Ba6Sr2RhAu [Fm-3m] | r2SCAN meta-GGA | ⟨q_Bader⟩(Ba): 0.84 e | ⟨q_Bader⟩(Sr): -0.79 e | ⟨q_Bader⟩(Rh): -2.00 e | ⟨q_Bader⟩(Au): -1.46 e
TiTa2C2 [C2/c] | r2SCAN meta-GGA | ⟨q_Bader⟩(Ti): 1.53 e | ⟨q_Bader⟩(Ta): 1.30 e | ⟨q_Bader⟩(C): -2.07 e
SbO(PO4) [Fddd] | r2SCAN meta-GGA | ⟨q_Bader⟩(Sb): 3.20 e | ⟨q_Bader⟩(P): 3.90 e | ⟨q_Bader⟩(O): -1.42 e
LaBiCu2O2S2 [P4mm] | r2SCAN meta-GGA | ⟨q_Bader⟩(La): 2.03 e | ⟨q_Bader⟩(Bi): 1.86 e | ⟨q_Bader⟩(Cu): 0.45 e | ⟨q_Bader⟩(O): -1.29 e | ⟨q_Bader⟩(S): -1.10 e
ScNbCoRu [P4mm] | r2SCAN meta-GGA | ⟨q_Bader⟩(Sc): 1.49 e | ⟨q_Bader⟩(Nb): 1.05 e | ⟨q_Bader⟩(Co): -1.08 e | ⟨q_Bader⟩(Ru): -1.45 e
La12In3Bi [P4/mmm] | r2SCAN meta-GGA | ⟨q_Bader⟩(La): 0.58 e | ⟨q_Bader⟩(In): -1.76 e | ⟨q_Bader⟩(Bi): -1.68 e
SrCaCu4Al2 [P-6m2] | r2SCAN meta-GGA | ⟨q_Bader⟩(Sr): 1.35 e | ⟨q_Bader⟩(Ca): 1.41 e | ⟨q_Bader⟩(Cu): -1.26 e | ⟨q_Bader⟩(Al): 1.14 e
MgRhIn4 [I4/mcm] | r2SCAN meta-GGA | ⟨q_Bader⟩(Mg): 1.55 e | ⟨q_Bader⟩(Rh): -1.40 e | ⟨q_Bader⟩(In): -0.04 e
Ba2TaO4 [I4/mmm] | r2SCAN+rVV10 | ⟨q_Bader⟩(Ba): 1.32 e | ⟨q_Bader⟩(Ta): 2.89 e | ⟨q_Bader⟩(O): -1.38 e
HfPd9Ag2 [P4/mmm] | r2SCAN meta-GGA | ⟨q_Bader⟩(Hf): 1.88 e | ⟨q_Bader⟩(Pd): -0.24 e | ⟨q_Bader⟩(Ag): 0.15 e
Ba3Pt2In9 [Immm] | r2SCAN meta-GGA | ⟨q_Bader⟩(Ba): 1.21 e | ⟨q_Bader⟩(Pt): -1.24 e | ⟨q_Bader⟩(In): -0.13 e
Ca2IBr3 [P-3m1] | r2SCAN+rVV10 | ⟨q_Bader⟩(Ca): 1.55 e | ⟨q_Bader⟩(I): -0.74 e | ⟨q_Bader⟩(Br): -0.79 e
CsB3H8 (cesium octahydridotriborate) [Cmcm] | r2SCAN meta-GGA | ⟨q_Bader⟩(Cs): 0.89 e | ⟨q_Bader⟩(B): 1.37 e | ⟨q_Bader⟩(H): -0.62 e
FeNi9Al2 [P4/mmm] | r2SCAN meta-GGA | ⟨q_Bader⟩(Fe): 0.53 e | ⟨q_Bader⟩(Ni): -0.51 e | ⟨q_Bader⟩(Al): 2.04 e
Hf2Ti4Sn3N3 [C2/c] | r2SCAN meta-GGA | ⟨q_Bader⟩(Hf): 1.63 e | ⟨q_Bader⟩(Ti): 1.40 e | ⟨q_Bader⟩(Sn): -0.97 e | ⟨q_Bader⟩(N): -1.98 e
GaTh5Se4 [I4/m] | r2SCAN+rVV10 | ⟨q_Bader⟩(Ga): -1.94 e | ⟨q_Bader⟩(Th): 1.66 e | ⟨q_Bader⟩(Se): -1.59 e
HfNiIr [P63/mmc] | r2SCAN meta-GGA | ⟨q_Bader⟩(Hf): 1.77 e | ⟨q_Bader⟩(Ni): -0.53 e | ⟨q_Bader⟩(Ir): -1.24 e
Ba8As5 [C2/m] | r2SCAN+rVV10 | ⟨q_Bader⟩(Ba): 1.21 e | ⟨q_Bader⟩(As): -1.93 e
Na6HCl5 [C2/m] | r2SCAN meta-GGA | ⟨q_Bader⟩(Na): 0.88 e | ⟨q_Bader⟩(H): -0.82 e | ⟨q_Bader⟩(Cl): -0.89 e
CuAsCl [R-3m] | r2SCAN+rVV10 | ⟨q_Bader⟩(Cu): 0.59 e | ⟨q_Bader⟩(As): 0.00 e | ⟨q_Bader⟩(Cl): -0.60 e
Ti2Ni21B6 [Fm-3m] | r2SCAN meta-GGA | ⟨q_Bader⟩(Ti): 1.53 e | ⟨q_Bader⟩(Ni): -0.06 e | ⟨q_Bader⟩(B): -0.28 e
YIr6Ge3Si [P-6m2] | r2SCAN meta-GGA | ⟨q_Bader⟩(Y): 1.84 e | ⟨q_Bader⟩(Ir): -0.76 e | ⟨q_Bader⟩(Ge): 0.40 e | ⟨q_Bader⟩(Si): 1.49 e
C14H11BrO2S [P21] | r2SCAN+rVV10 | ⟨q_Bader⟩(C): 0.09 e | ⟨q_Bader⟩(H): 0.07 e | ⟨q_Bader⟩(O): -1.18 e | ⟨q_Bader⟩(S): 0.36 e | ⟨q_Bader⟩(Br): -0.05 e
C17H11Cl6NO4 [P-1] | r2SCAN+rVV10 | ⟨q_Bader⟩(C): 0.37 e | ⟨q_Bader⟩(H): 0.08 e | ⟨q_Bader⟩(O): -1.18 e | ⟨q_Bader⟩(N): -1.30 e | ⟨q_Bader⟩(Cl): -0.21 e
CmSb3O9 [Cmcm] | r2SCAN meta-GGA | Bader partial charge averaged over Cm sites: 2.29 e | ⟨q_Bader⟩(Sb): 3.11 e | ⟨q_Bader⟩(O): -1.29 e
Nd2PdGa12 [P4/nbm] | r2SCAN meta-GGA | ⟨q_Bader⟩(Nd): 1.45 e | ⟨q_Bader⟩(Pd): -0.96 e | ⟨q_Bader⟩(Ga): -0.16 e
Na3SiS3 [P21/c] | r2SCAN meta-GGA | ⟨q_Bader⟩(Na): 0.86 e | ⟨q_Bader⟩(Si): 2.00 e | ⟨q_Bader⟩(S): -1.53 e
Ca4AgAu3 [I4/mmm] | r2SCAN meta-GGA | ⟨q_Bader⟩(Ca): 1.37 e | ⟨q_Bader⟩(Ag): -1.05 e | ⟨q_Bader⟩(Au): -1.48 e
CdGa2I2Br2 [C2/m] | r2SCAN+rVV10 | ⟨q_Bader⟩(Cd): 0.95 e | ⟨q_Bader⟩(Ga): 0.63 e | ⟨q_Bader⟩(I): -0.50 e | ⟨q_Bader⟩(Br): -0.61 e
BaSr2Au4 [Immm] | r2SCAN meta-GGA | ⟨q_Bader⟩(Ba): 1.37 e | ⟨q_Bader⟩(Sr): 1.38 e | ⟨q_Bader⟩(Au): -1.03 e
CaInUCl6 [P-31c] | r2SCAN+U | ⟨q_Bader⟩(Ca): 1.60 e | ⟨q_Bader⟩(In): 0.85 e | ⟨q_Bader⟩(U): 2.14 e | ⟨q_Bader⟩(Cl): -0.76 e
NiAgSb4 [P21/c] | r2SCAN meta-GGA | ⟨q_Bader⟩(Ni): -0.26 e | ⟨q_Bader⟩(Ag): -0.24 e | ⟨q_Bader⟩(Sb): 0.12 e